Calculated properties

| crystal | system | functional | remark | Et − Ev (+3/+2), a-In₃GaZn₂O₈ [eV] | thermodynamic transition level (+3/+2), energy below the conduction band minimum of amorphous In₃GaZn₂O₈ [eV] | Et − Ev (+3/+2), a-Al₂O₃ [eV] | thermodynamic transition level (+3/+2), energy below the conduction band minimum of amorphous Al₂O₃ [eV] | Et − Ev (+2/+1), a-In₃GaZn₂O₈ [eV] | thermodynamic transition level (+2/+1), energy below the conduction band minimum of amorphous In₃GaZn₂O₈ [eV] |
|---|---|---|---|---|---|---|---|---|---|
| N on O's site near the interface of amorphous Al2O3 on amorphous In3GaZn2O8 | 6.9 Å into the amorphous In3GaZn2O8 from interface 1, at a site bonded to 1 Ga + 1 In + 2 Zn | HSE06 | one site in one model; a metastable level; the glass itself may hold the carrier; includes a wider rearrangement of the stack; not converged with the cell's size; this method missed its lab check | 1.85 | 0.41 | 1.73 | 3.71 | 1.94 | 0.32 |